Computed values

| compound | symmetry | case | method | result |
|---|---|---|---|---|
| CO₂ | Cmce, #64 | pressurized to 0.5 GPa | DFT-LDA | average electron effective mass 1.28 m0 |
| InBiS2 | C2/m | - | r²SCAN | formation energy -0.54 eV atom⁻¹ |
| ZrCuGa | P6₃/mmc, #194 | - | PET-OMat-S (machine-learned potential) | atomic volume 16.7 Å^3/atom |
| AgCu₈ | R3̄, #148 | - | EAM (force field) | K0 115 GPa |
| InAlSe2 | I-42d | - | WC | orientationally averaged effective hole mass (harmonic average) 0.467 m0 |
| VF₄ | P2₁/c, #14 | AFM, alternating (001) planes | DFT-LDA | magnetization M 0.00 Bohr magnetons per atom |
| Hf₂Ti₂SnS₁₀ | C2/m, #12 | - | PET-MAD-S 1.6+D3(BJ) (machine-learned potential) | G_Hill 24.71 GPa; VRH Young's modulus 61.05 GPa; ν_VRH 0.235 |
| VNi₇ | P6̄m2, #187 | in the unit cell of HfNi₇ | HSE | calculated electronic band gap 0.00 eV |